Calculated properties

the reaction CH2CO* → CH2C* + O* on Ru(10-11)
functional: optB88-vdW//rev-vdW-DF2
remark: not checked against measurements
ΔEr (each adsorbed species calculated separately): -0.79 eV

columbium (space group Im-3m), freestanding (110) thin film (t = 0.7 nm), 3 atomic layers, 300 K, current along [1-1-1], by projection on atomic spheres
functional: r2SCAN
layer-resolved ballistic conductance fraction (layer 1 from the top): 39.5 %
layer-resolved ballistic conductance fraction (layer 2 from the top): 21.0 %

protonolysis reaction TiBr₄ + (CH₃)₂NNH₂ → Ti(CH₃N(CH₃)NH)Br₃ + HBr in the gas phase
functional: PW6B95-D3(BJ)//ωB97X-D3(BJ)
remark: the same calculation in ωB97M-V missed its lab check on transition metals' reaction enthalpies
298 K reaction enthalpy: -8.0 kJ mol⁻¹

SiH₃Br on Si-terminated C54-TiSi₂(111)
functional: RPBE//rev-vdW-DF2
remark: the same calculation in rev-vdW-DF2 missed its lab check; a pose with a barely broken bond is lower; some starts fell apart, so it may be short-lived
adsorption energy (negative values indicate binding): 0.15 eV
energy of formation from SiH₄(g), HBr(g) and H₂(g): -0.53 eV

an N vacancy in a stack of amorphous HfO2 between TaN(001) electrodes with 4.8 more O per nm², 4.4 Å inside the electrode from interface 1, at a site bonded to 6 Ta, 8.0×10¹³ per cm²
functional: r2SCAN
remark: one site in one model; only its sign was checked against measurements
change in electron barrier height, ΔΦB,n (positive = higher EWF): -0.02 eV

anti-NiAs-type rhodium monoboride
functional: rev-vdW-DF2
remark: not checked against measurements
heat of formation at 298 K from harmonic phonons: -0.394 eV per atom

1,2,4-triazole adsorbed on amorphous SiO2 with 4.1 OH per nm², coverage 0.69 per nm², intact
functional: r²SCAN+rVV10
remark: distant slab atoms move, so it may depend on the cell's size; one small patch, and a learned potential made the glass; the surface is metastable, as it has a lower form
deformation energy of the surface: 0.31 eV
deformation energy of the adsorbate: 0.03 eV
adsorbate-surface interaction energy relative to the deformed fragments: -1.60 eV
nonlocal dispersion component of E_ads: -0.30 eV

the gas-phase dissociative electron attachment e⁻ + GaMe2(OSiH3) → GaMe(OSiH3) + CH3⁻
functional: CCSD(T)//ωB97X-D3(BJ)
remark: not checked against measurements
thermodynamic threshold energy at 0 K: 3.18 eV

gaseous GaEtCl, name: chloro(ethyl)gallium
functional: binary-encounter-Bethe (BEB) theory on Hartree-Fock orbitals with an ωB97M-V threshold
remark: not checked against measurements
total electron-impact ionization cross section Q_ion(8 eV): 0.0178 Å²
total electron-impact ionization cross section Q_ion(10 eV): 0.292 Å²
total electron-impact ionization cross section Q_ion(12 eV): 0.632 Å²
total electron-impact ionization cross section Q_ion(15 eV): 1.97 Å²
total electron-impact ionization cross section Q_ion(20 eV): 4.74 Å²
total electron-impact ionization cross section Q_ion(30 eV): 8.41 Å²

low-density amorphous structure of InGaZnO₄ at 5.53 grams per cubic centimetre, Zn atom (bonded to 4 O; 3.86 Å from the defect) at an O vacancy holding two H (charge +2; as one H on metal and a hydroxyl; the missing O was bonded to 4 In; nearest metals In at 2.3 Å, In at 2.3 Å, In at 2.3 Å, In at 2.6 Å and Ga at 3.6 Å)
functional: r2SCAN
remark: not checked against measurements; a learned potential made the glass; without the cell's charged background, about 0.2 eV higher per unit of positive charge; with the core hole its sign may differ
Zn 1s binding energy shift in the initial-state approximation, relative to the Zn mean in the pristine film: -0.05 eV
ΔEB(Zn 1s, initial state) with respect to the same site in the defect-free cell: 0.03 eV

gaseous HfMe4, name: tetramethylhafnium
functional: ωB97M-V//ωB97X-D3(BJ)
contribution of carbon 2p atomic orbitals to the molecular orbital that loses an electron on vertical ionization: 71 %
contribution of hafnium 5d atomic orbitals to the molecular orbital that loses an electron on vertical ionization: 18 %
contribution of hydrogen 1s atomic orbitals to the molecular orbital that loses an electron on vertical ionization: 4 %
r.m.s. radius of the orbital that loses an electron on vertical ionisation: 1.9 Å

H/4H-SiC(0001) (1 ML, atop Si), O atom (in OH; bonded to H, and to Si of the surface) of reacted atomic O (turned into OH (with H from the slab, on Si)), coverage 1.02 per nm²
functional: HSE06 ΔSCF on r²SCAN+rVV10 geometries
remark: not checked against measurements; other products may be lower
O 1s BE shift from O with 2 bonded H neighbors in H₂O vapor: -2.64 eV

LiF(100), ligand transfer F* + AlCl(CH3)2 → CH3* + AlFCl(CH3), which hands CH3 to a top Li atom (originally bonded to 5 F), 1.18 nm² cell
functional: r²SCAN+rVV10
Bader charge of the reacting Li atom at the transition state: 0.91 e
Bader charge of the reacting F atom at the transition state: -0.95 e
Bader charge of the reacting Al atom at the transition state: 2.49 e
Bader charge of the reacting C atom at the transition state: -0.61 e

heavily doped InGaZnO₄ (R3m) in which 3.1×10²¹ hafnium atoms per cm³ replace 25% of the gallium atoms, crystal with Ga and Zn in separate layers, periodic array of neutral dopants, at the undoped r2SCAN lattice, no spin-orbit coupling
functional: TASK on r²SCAN geometries
remark: the same calculation in HSE06 missed its lab check
theoretical Δ(EC − EV) on doping for the host-like band edges: 0.108 eV

initial intermediate in aqueous-phase Ge–Si bond breaking by OH⁻ in the Ge(GeH₃)₂(OH)–SiH₃ cluster model of SiGe, 3 further explicit waters, etchant at 1 mol/L, associative path; at this point: adduct
functional: ωB97M-V/SMD//B3LYP-D4
Ge–Si(leaving group) Wiberg bond index: 0.96
partial charge on the central Ge from IAO population analysis: 0.42 e
IAO-derived partial atomic charge on the Si being displaced: 0.43 e

the reaction OC(O)CC(O)CF2O* → OC(O)CC(O)CFO* + F* on Cu(111)
functional: optB88-vdW//rev-vdW-DF2
remark: the same calculation in rev-vdW-DF2 missed its lab check
activation energy from the adsorbed reactant: 0.09 eV